DFT results

Crystal	Space group	Case	Functional	Result
tetragonal In$_{6}$P$_{3}$As$_{2}$Sb	#115	under an applied pressure of 8 GPa	DFT-PBEsol	electron band mass 0.04 m_0
monoclinic BaAl$_{2}$TiO$_{6}$	#11	-	DFT-PBE	calculated E$_{g}$ (direct) 2.066 eV
tetragonal AlSr$_{2}$VO$_{6}$	#123	-	DFT-PBE	enthalpy of formation -2.81 eV/atom
tetragonal GeSi$_{5}$	#119	under an applied pressure of 1 GPa	GFN1-xTB (tight binding)	lowest zone-center optical phonon frequency (negative if imaginary) 93.96 cm^-1